Computed values

Compound  Symmetry  Functional  Remark  Result
hexagonal Y3NiIr2Al3  P-62m  r2SCAN  metallic, and in good metals electrons carry most of the heat  B/G 3.28; longitudinal wave speed c_L 4.63 km s⁻¹; v_t 2.16 km s⁻¹; average sound velocity 2.43 km s⁻¹; Debye temperature (Θ_D) 273 K; κ_min 0.71 W m-1 K-1
orthorhombic La2Al3  Fdd2  r2SCAN  -  optical absorption per unit volume of a small spherical particle in water between 400 and 700 nm 16 μm²/μm³; optical absorption per unit volume of a small spherical particle in water between 700 and 1350 nm 4.4 μm²/μm³